{"compound": "Cd3BeSe4", "space_group": "I-42m", "method": "HSE06", "remark": "without LO-TO splitting", "highest zone-center phonon [cm-1]": 453}